First-principles data

[DFT-r2SCAN] thiogallate-type Al2CdS4: G-modulus = 23 GPa, elastic modulus = 59 GPa